The reaction O-H* + O-AlCl2* → (O)2AlCl* + HCl (later ligand exchange; following O-H* + AlCl3 → O-AlCl2* + HCl; the grafted Al is bonded to one O and one OH of the surface) on amorphous SiO2 with 4.1 OH per nm² (1.45 nm² cell) was studied in ωB97M-V//r2SCAN+rVV10 with a CCSD(T) cluster correction (remark: r2SCAN+rVV10 missed its lab check on barriers; one patch of a glass that a learned potential made), where its activation barrier equals 1.33 eV.